With r²SCAN, we obtain for NaBaCd4 in F-43m a density of 6.13 g/cm³, a cohesive energy of 1.47 eV/atom and a states at Fermi level of 0.53 per eV per atom.
Calculations on LiGdO2 in Cmc21 with r²SCAN yield a density of 7.21 g/cm³, an energy above competing phases of 47 meV/atom and a cohesive energy of 5.85 eV/atom.
With r²SCAN, we obtain for lutetium monotelluride in P-6m2 a density of 9.09 g/cm³, a cohesive energy of 4.60 eV/atom and a states at Fermi level of 0.38 per eV per atom.
Calculations on TlC3F in R-3m with r2SCAN+rVV10 yield a density of 5.42 g/cm³, an energy above competing phases of 41 meV/atom, a cohesive energy of 5.99 eV/atom and a states at Fermi level of 0.00 per eV per atom.
Calculations on ScSbO4 in I41md with GGA-PBE yield a density of 5.21 g/cm³, an energy above competing phases of -97 meV/atom and a cohesive energy of 5.48 eV/atom.
With r²SCAN, we obtain for Z phase (CrNbN) a density of 7.78 g/cm³, an energy above competing phases of 70 meV/atom, a cohesive energy of 5.72 eV/atom and a states at Fermi level of 0.41 per eV per atom.
With r2SCAN+rVV10, we obtain for silver(I) tricyanomethanide in C2/c a density of 2.93 g/cm³, an energy above competing phases of 554 meV/atom and a cohesive energy of 5.51 eV/atom.
With r²SCAN, we obtain for potassium tin tribromide in P213 a density of 3.31 g/cm³, an energy above competing phases of 20 meV/atom and a cohesive energy of 2.91 eV/atom.
With GGA-PBEsol, we obtain for K2CuHgI5 in Fmm2 a density of 4.36 g/cm³.
Calculations on CsVOS2 in C2/m with GGA-PBE yield a density of 2.57 g/cm³, an energy above competing phases of 66 meV/atom and a cohesive energy of 4.48 eV/atom.
Calculations on RbEuCl3 in Pnma with r²SCAN yield a density of 3.46 g/cm³, an energy above competing phases of 18 meV/atom and a cohesive energy of 3.91 eV/atom.
With r2SCAN+rVV10, we obtain for Cs2La2CoS5 in P3m1 a density of 4.33 g/cm³, an energy above competing phases of 83 meV/atom and a cohesive energy of 4.81 eV/atom.
Experiment gives NaAlSi2O6 (jadeite, C2/c) a density of 3.3 g/cm³ (specific gravity). Calculations on NaAlSi2O6 in P-4 with r²SCAN yield a density of 2.36 g/cm³, an energy above competing phases of 67 meV/atom and a cohesive energy of 6.04 eV/atom.
With r²SCAN, we obtain for NaBiO2 in C2/c a density of 7.06 g/cm³, an energy above competing phases of -19 meV/atom and a cohesive energy of 3.74 eV/atom.
With r²SCAN, we obtain for MgBeO2 in P3121 a density of 3.13 g/cm³, an energy above competing phases of 152 meV/atom and a cohesive energy of 5.62 eV/atom.
Calculations on SrLuMgInSe5 in Cmc21 with r2SCAN+rVV10 yield a density of 5.90 g/cm³, an energy above competing phases of 40 meV/atom and a cohesive energy of 4.34 eV/atom.
Calculations on Y6OsCd2 in Immm with r²SCAN yield a density of 6.25 g/cm³, an energy above competing phases of 58 meV/atom, a cohesive energy of 4.12 eV/atom and a states at Fermi level of 1.01 per eV per atom.
Calculations on KMnSbF6 in C2/m with r2SCAN+rVV10 yield a density of 3.42 g/cm³, an energy above competing phases of 60 meV/atom and a cohesive energy of 4.15 eV/atom.
With r²SCAN, we obtain for spinel MgRh2O4 a density of 6.26 g/cm³, an energy above competing phases of -8 meV/atom and a cohesive energy of 4.92 eV/atom.
With HSE, we obtain for Na3Y(CO3)3 in Ama2 a density of 2.94 g/cm³ and an energy above competing phases of -9 meV/atom.
With r²SCAN, we obtain for LiNiRh2 in Imm2 a density of 9.01 g/cm³, an energy above competing phases of 42 meV/atom, a cohesive energy of 4.35 eV/atom and a states at Fermi level of 0.77 per eV per atom.
Calculations on RbAgI3 in P21/c with r²SCAN yield a density of 4.73 g/cm³, an energy above competing phases of 32 meV/atom, a cohesive energy of 2.28 eV/atom and a states at Fermi level of 0.07 per eV per atom.
With r²SCAN, we obtain for BaPt2Cu3 in P6/mmm a density of 11.12 g/cm³, a cohesive energy of 4.49 eV/atom and a states at Fermi level of 0.26 per eV per atom.
When H2O (P41212) is measured, the density is 1.15 g/cm³ (ice III, 110 K, metastable at atmospheric pressure). When H2O (ice, P63/mmc) is measured, the cohesive energy is 977.22 kJ/mol (270 K, enthalpy of atomisation from thermochemical data). With r²SCAN, we obtain for ice IX (dihydrogen monoxide) a density of 1.23 g/cm³, an energy above competing phases of 6 meV/atom and a cohesive energy of 3.54 eV/atom.